Cu2TeS3 (No. 9) / DFT (r2SCAN) / ε(0) 15.2
ScCrTeO6 (P-31c) / r²SCAN+U and HSE06 / ε(0) 13.7